First-principles data

We ran PBE on rutile VO$_{2}$(1 0 0) [P4$_{2}$/mnm, no. 136] (9.2 Å thick) and found that its vacuum work function is 5.8 eV. Experiment gives VO2 (P21/c) a work function of 4.81 eV.